Calculated properties

α-cristobalite SiO2(101) surface with 4.9 single silanol groups per nm², C atom (in a molecule with no bond to the surface; bonded to N and 3 C) of intact adsorbed tBuNHNH2, θ = 0.61 nm⁻² / HSE06 ΔSCF on r2SCAN+rVV10 geometries (remark: not checked against measurements) / core-level C 1s binding-energy shift (relative to C bonded to N and 3 C in gaseous tBuNHNH2) 0.82 eV